1. BaRh2AsP (I4mm), (100) surface plane, 5.9 Å thick: PW91 density of electronic states g(E) within roughly 0.2 eV on either side of the Fermi level 0.685 states/eV per atom
2. IrCu (R-3m), (11-20) surface plane, 4.0 Å thick: DFT (r2SCAN) density of electronic states g(E) within roughly 0.2 eV on either side of the Fermi level 0.960 states/eV per atom
3. Ni3In2Bi2 (C2/m), (001) surface, 10.5 Å film: DFT (r2SCAN) density of electronic states g(E) within roughly 0.2 eV on either side of the Fermi level 0.458 states/eV per atom
4. CoNi2Si6 (I4/mmm), (100) surface, 5.7 Å film: DFT (PBE) density of electronic states g(E) within roughly 0.2 eV on either side of the Fermi level 0.498 states/eV per atom
5. HfSeTe (P3m1): DFT (LDA) density of electronic states g(E) within roughly 0.2 eV on either side of the Fermi level 0.238 states/eV per atom, mean magnitude of the group velocity on the Fermi surface 4.329 10⁵ m/s
6. titanium monoboride (Pnma), (001) surface plane, 6.8 Å thick: DFT (LDA) density of electronic states g(E) within roughly 0.2 eV on either side of the Fermi level 0.832 states/eV per atom
7. LaIr2As2 (P4/nmm), (100) surface plane, 6.5 Å thick: DFT (PBE) (remark: doubtful) density of electronic states g(E) within roughly 0.2 eV on either side of the Fermi level 0.575 states/eV per atom
8. Al2CS (R3m), (11-20) surface plane, 8.5 Å thick: DFT (PBEsol) density of electronic states g(E) within roughly 0.2 eV on either side of the Fermi level 0.257 states/eV per atom
9. MoGe (P6/mmm), (10-10) surface plane, 10.9 Å thick: revPBE density of electronic states g(E) within roughly 0.2 eV on either side of the Fermi level 0.567 states/eV per atom
10. TaNiAl2 (I-4m2), (100) surface plane, 3.8 Å thick: DFT (PBE) (remark: doubtful) density of electronic states g(E) within roughly 0.2 eV on either side of the Fermi level 0.539 states/eV per atom
11. Sc2Nb2AuAg (Cm), (010) surface, 4.5 Å film: DFT (PBE) density of electronic states g(E) within roughly 0.2 eV on either side of the Fermi level 0.995 states/eV per atom
12. silver, (001) surface plane, 10.4 Å thick: SCC-DFTB (tight binding) density of electronic states g(E) within roughly 0.2 eV on either side of the Fermi level 0.317 states/eV per atom
13. NiIrSi2 (Pmn2_1), (100) surface plane, 3.4 Å thick: DFT (PBEsol) density of electronic states g(E) within roughly 0.2 eV on either side of the Fermi level 0.718 states/eV per atom
14. CoCuGeSi (Pmn2_1): WC density of electronic states g(E) within roughly 0.2 eV on either side of the Fermi level 0.375 states/eV per atom
15. MoReS4 (Pm), ultrathin sheet, 3-layer stack: r2SCAN+SOC density of electronic states g(E) within roughly 0.2 eV on either side of the Fermi level 0.452 states/eV per atom
16. Cr3Fe4 (C2/m), (100) surface plane, 8.3 Å thick: DFT (PBEsol) (remark: doubtful) density of electronic states g(E) within roughly 0.2 eV on either side of the Fermi level 1.255 states/eV per atom, spin polarization P close to the Fermi level 16.04 %, maximum local spin moment 2.761 μB
17. PdPtSi2 (Pmn2_1), (100) surface plane, 7.2 Å thick: DFT (r2SCAN) density of electronic states g(E) within roughly 0.2 eV on either side of the Fermi level 0.380 states/eV per atom
18. RuO2 (P42/mnm): vdW-DF-C09 density of electronic states g(E) within roughly 0.2 eV on either side of the Fermi level 0.548 states/eV per atom
19. TiMo4 (Fmmm), (010) surface plane, 9.0 Å thick: DFT (PBE) density of electronic states g(E) within roughly 0.2 eV on either side of the Fermi level 1.013 states/eV per atom
20. PdNiSi2 (P2_1/m): DFT (PBE) density of electronic states g(E) within roughly 0.2 eV on either side of the Fermi level 0.327 states/eV per atom, Voigt–Reuss–Hill shear modulus 65.97 GPa, Hill-averaged Young's modulus 173.8 GPa
21. Th2Al (I4/mcm), (101) surface plane, 13.5 Å thick: DFT (r2SCAN) density of electronic states g(E) within roughly 0.2 eV on either side of the Fermi level 1.081 states/eV per atom
22. Al4P3Sb (R3m): DFT (PBEsol) density of electronic states g(E) within roughly 0.2 eV on either side of the Fermi level 0.047 states/eV per atom
23. BaPtAs (P2_13), (001) surface plane, 13.6 Å thick: DFT (PBE) density of electronic states g(E) within roughly 0.2 eV on either side of the Fermi level 0.453 states/eV per atom
24. WMo3SeTe7 (Pm), sheet, 1 layer: rev-vdW-DF2 density of electronic states g(E) within roughly 0.2 eV on either side of the Fermi level 0.283 states/eV per atom